Simulation summary

At the r2SCAN+rVV10 level, the (10-10) surface of Y6RhSb2 in P-62m (ending in Y over Sb) shows a mean in-plane tensile surface stress of -0.4 N/m.
According to r2SCAN+rVV10, the (11-3) surface of KHgSbS3 in C2/c (ending in half a plane of K over S) has a mean in-plane tensile surface stress of 0.2 N/m.
According to r²SCAN, the (001) surface of FeCuSb in P4/nmm (ending in Sb over Cu) has a mean in-plane tensile surface stress of 2.0 N/m.
According to r²SCAN, the (110) CoPd8 surface in I4/mmm (terminated by 3 Pd over CoPd2) has a mean in-plane tensile surface stress of 1.8 N/m.
According to r2SCAN+rVV10, the (100) SbTeU surface in P4/nmm (terminated by half a plane of SbTeU over SbTeU) has a mean in-plane tensile surface stress of 1.1 N/m.
At the r2SCAN+rVV10 level, the (110) Sb3Y4 surface in I-43d (terminated by half a plane of Y over Sb) shows a mean in-plane tensile surface stress of 0.4 N/m.
At the r²SCAN level, the (100) AlCl4Li surface in P21/c (terminated by Cl over Li) shows a mean in-plane tensile surface stress of 0.0 N/m.
At the r²SCAN level, the (010) Al3Ca8 surface in P-1 (terminated by half a plane of Ca2Al over Ca) shows a mean in-plane tensile surface stress of 0.6 N/m.